Computed values

With LDA (VWN), we obtain for hafnium zirconate (I4$_{1}$/a) (remark: doubtful: it includes the strain energy of another functional's geometry) an energy difference ΔE with respect to the P21/c phase of -60.29 meV/atom.

With PBEsol, we obtain for O$_{6}$TiV$_{3}$ (R3) a density of states at the Fermi level of 0.581 states/eV per atom, a spin polarisation of the electronic states near the Fermi level of 38.23 % and a max. atomic spin moment m$_{s}$ of 1.209 Bohr magnetons.

Calculations on Si3CGe2 (P3m1) with GFN1-xTB (tight binding) yield a cell volume per atom of 19 Å3/atom.

With rigid-ion Morse (force field), we obtain for GeO$_{8}$Zr$_{3}$ (Immm) ([010] axis strained uniaxially by -1%) an E(ε) − E(0) of 1.911 meV/atom and a uniaxial tensile stress (negative in compression) of -5.177 GPa.